Computed values

Task: estimate the r2SCAN+D4 result for AlAs$_4$Ga$_4$P [Imm2].
Answer: hole mass (harmonic mean over directions) 0.186 m_e

Task: estimate the DFT-LDA result for a 2D sheet of CdI2-type Br$_2$Fe (1L).
Answer: density of states within about 0.2 eV of the Fermi level 0.865 states/eV per atom, spin polarisation near the Fermi level -99.99 % and largest spin moment on one atom 3.410 μB